Within r2SCAN+rVV10, a full inhibitor layer of pivalic acid (bound by tBuCOOH → C5H9O2* + ½ H2) on bare Ru(0001) slab (1.57 nm² cell, 3.8 molecules per nm²) (remark: this method missed its lab check on layers' densities and losses) is found to have an average energy change of the reaction per molecule of -1.60 eV and a reaction energy of re-inserting the least stable molecule into the layer of -1.24 eV.
Within r2SCAN ΔSCF on HSE06 geometries, a Hf atom (bonded to 6 O at 2.00 to 2.20 Å; 1.9 Å into the amorphous HfO2 from the interface at the Ga face (0001) of GaN) in a stack of HfO2/GaN(0001) interface (remark: atoms' shifts narrowly missed their lab check; one small model of the interface; the frozen core made Hf's shifts 21% too large in test molecules) is found to have a Hf 4f BE shift (reference: mean peak position inside the amorphous HfO2 film) of -0.01 eV.